First-principles data

PET-MAD-S 1.6 (machine-learned potential) predicts that HfTiCN (I4₁md) (remark: without LO-TO splitting) has a highest zone-center phonon frequency of 644 cm⁻¹. HSE06 gives BaSrTaNbO₇ (P1) a computed band gap of 5.87 eV. PBEsol predicts that Mg₂NiAg (Fm3̄m) has a resistivity at 300 K of 5.3 μΩ cm. PBEsol predicts that AgGeNO (Pmc2₁) (remark: doubtful: two programs disagree under PBEsol) has a formation energy of -0.47 eV per atom. MACE-MPA-0 (machine-learned potential) gives Sr₂BiNbO₆ (R3̄) a shear modulus (Hill average) of 43.47 GPa, a Young's modulus (Hill average) of 116.4 GPa, an elastic constant C11 of 210.4 GPa, an elastic constant C12 of 109.3 GPa, an elastic constant C13 of 75.80 GPa and an elastic constant C33 of 161.1 GPa. r2SCAN predicts that AlB₄N₅ (I4̄) (remark: without LO-TO splitting) has a highest zone-center phonon frequency of 1050 cm⁻¹. r2SCAN predicts that Ca₈Zn₃Ag (P422) has a lattice constant a of 7.456 Å, a lattice constant c of 6.694 Å, a density of 2.787 g/cm³ and a mean distance to the nearest neighbour of 3.213 Å. LDA gives YBiO₂I₂ (P4mm) a formation energy of -2.26 eV per atom. r2SCAN gives Pb2SnS3 (Pmmn) a volume of 26.5 Å³ per atom. r2SCAN predicts that SnB₂O₃F₂ (P31m) has a mean electron effective mass of 1.11 electron masses. rSCAN predicts that LaIrNi (P6̄m2) has a mean Fermi velocity of 1.849 10⁵ m/s. HSE06 gives Ti2WZn (Fm-3m) a computed band gap of 0.00 eV. PBEsol gives Ti₂TaAl₃ (Cmmm) a formation energy of -0.36 eV per atom. PBEsol gives La₂GaFeO₆ (R3̄) (remark: not the ground state) a formation energy of -2.58 eV per atom. HISS predicts that HfZr₂Ga₃Al₆ (Fmmm) has a density of states within about 0.4 eV of the Fermi level of 0.236 states/eV per atom and an energy of mixing from HfGaAl2 and ZrGaAl2 in the I4/mmm structure of -0.093 meV/atom. HSE06 gives Rb2SnMg2Te4 (C2/m) a computed smallest direct gap of 1.880 eV and a hole mass (harmonic mean over directions) of 0.633 m_e. LDA gives CaCd₄Se₄Te (Cm) (remark: doubtful: it includes the strain energy of another functional's geometry) an energy of mixing from Ca5Se4Te and Cd5Se4Te in the I4/m structure of 10.01 meV/atom. LDA gives TiTa7 (P4/mmm) (on the lattice of TiMo7) a computed band gap of 0.00 eV. r2SCAN gives ordered Ga₀.₆₂₅Al₀.₃₇₅Sb (P3m1) a hole mass (harmonic mean over directions) of 0.121 m_e. PBEsol predicts that HfTiNbGe (P4mm) (remark: without LO-TO splitting) has a highest zone-center phonon frequency of 252 cm⁻¹. HSE06 predicts that WMn₂Pt (P4/mmm) has a density of states within about 0.2 eV of the Fermi level of 0.382 states/eV per atom, a spin polarisation near the Fermi level of 6.35 % and a largest spin moment on one atom of 3.359 μB. PBEsol+D3 gives LaAgOSe (P4/nmm) (uniaxial [001] strain of -2%) a volume of 18.6 Å³ per atom. AM05 gives PtAgCu (P3m1) a density of states within about 0.2 eV of the Fermi level of 0.362 states/eV per atom and a mean Fermi velocity of 8.356 10⁵ m/s. PBEsol predicts that Ca₄AsSbO (I4mm) (+0.8% equibiaxial strain in (100)) has an energy relative to the unstrained cell of 0.956 meV/atom and a mean in-plane stress, positive in tension of 0.886 GPa.